- Nd6O7Se2 (No. 164): HSE (remark: 4f levels left out) calculated direct gap Eg^dir 3.57 eV
- BiLi7Se2 (No. 72): HSE calculated direct gap Eg^dir 1.97 eV, calculated band gap with SOC 1.43 eV
- RbScTe2 (No. 140): HSE calculated direct gap Eg^dir 2.18 eV, calculated band gap with SOC 2.12 eV
- CuO2Pr (No. 194): HSE (remark: 4f levels left out) calculated direct gap Eg^dir 3.82 eV
- Ac2CuO4 (No. 129): r²SCAN calculated direct gap Eg^dir 0.68 eV
- spinel MgSe4Y2: HSE calculated direct gap Eg^dir 2.18 eV, calculated band gap with SOC 2.04 eV
- H2OZn (No. 36): r²SCAN+rVV10 calculated direct gap Eg^dir 3.84 eV
- Ba3Ni2O9Pd (No. 194): r²SCAN+U calculated direct gap Eg^dir 1.74 eV